1. tetragonal As2CdLi2Mg (P-4m2): PET-MAD-S 1.6+D3(BJ) (machine-learned potential) arithmetic mean of the Voigt and Reuss shear moduli 39.04 GPa, VRH Young's modulus 94.34 GPa, elastic constant C11 107.9 GPa, elastic constant C12 23.43 GPa, elastic constant C13 30.30 GPa, elastic constant C33 101.3 GPa
2. orthorhombic ordered SrSe0.8Te0.2 (Immm), on the lattice of Ba5Se4Te: DFT-r2SCAN frequency of the lowest Γ-point optical mode (negative values denote imaginary frequencies) 41.41 cm⁻¹, average high-frequency dielectric constant 4.573, direction-averaged n(0) 2.138
3. CsGaSbH (P3m1): MS1 volume per atom 29 A^3/atom
4. tetragonal AsNbP (P4/nmm): DFT-r2SCAN calculated VBM–CBM gap 0.0 eV
5. InBNP (Pmc21): DFT-r2SCAN volume per atom 14 A^3/atom
6. Hf3Pt2 (C2/m): MACE-MPA-0 (machine-learned potential) volume per atom 21 A^3/atom
7. hexagonal GeRuTi (P-6m2): DFT-r2SCAN crystallographic density Dx 8.175 g/cm³, mean nearest-neighbor separation 2.566 angstrom, cell parameter a 4.208 angstrom, cell parameter along the c axis 2.935 angstrom, average Ru-site bond length (3 nearest neighbors) 2.429 angstrom
8. VCoGe (P63/mmc), -2.4% biaxial strain in the (0001) plane, other dimensions held: vdW-DF3-opt1 energy relative to the unstrained structure 25.42 meV per atom, average in-plane stress (tensile positive) -14.84 GPa